Calculated properties

Task: estimate the ωB97M(2)//PBE0-D3(BJ) result for gaseous MoHI2.
Answer: energy of the broken-symmetry doublet relative to the quartet 63.9 kJ/mol